Calculations on a (0001)-oriented surface of NaRhSe₂ (R-3m) with r²SCAN+rVV10 yield a surface energy γ of 0.69 J/m^2. With r²SCAN+rVV10, we obtain for a (121)-oriented surface of Ni₈GaAs₂ (Immm) (spin-restricted) a surface energy γ of 2.00 J/m^2. With r2SCAN meta-GGA, we obtain for a (10-14)-oriented surface of B₁₃C₂ (R-3m) a surface energy γ of 2.67 J/m^2. With r2SCAN meta-GGA, we obtain for a (105)-oriented surface of T′-lanthanum cuprate a surface energy γ of 0.96 J/m^2. Calculations on a (100)-oriented surface of Cs₃ZnBr₅ (I4/mcm) with r²SCAN+rVV10 yield a surface energy γ of 0.20 J/m^2. With r2SCAN meta-GGA, we obtain for a (201)-oriented surface of CaMg₃O₄ (Cmmm) a surface energy γ of 0.84 J/m^2. With r²SCAN+U+rVV10, we obtain for the (100) surface of PtVO4 (I41md) a surface energy γ of 1.19 J/m^2. Calculations on the (001) surface of NbXe8I7F56 (I4) with r²SCAN+rVV10 yield a surface energy γ of 0.14 J/m^2. Calculations on the (311) surface of Sc2Al3 (Fdd2) with r²SCAN+rVV10 yield a surface energy γ of 1.66 J/m^2. With r2SCAN meta-GGA, we obtain for a (311)-oriented surface of TiNiZn₂ (F-43m) (spin-restricted) a surface energy γ of 1.93 J/m^2. Calculations on a (10-10)-oriented surface of Y₃Ni₂In₃ (P-62m) (spin-restricted) with r2SCAN meta-GGA yield a surface energy γ of 1.17 J/m^2. Calculations on the (10-1) surface of FeGeSi30 (P1) (no spin) with r2SCAN meta-GGA (remark: perhaps lowered by a distortion) yield a surface energy γ of 1.43 J/m^2.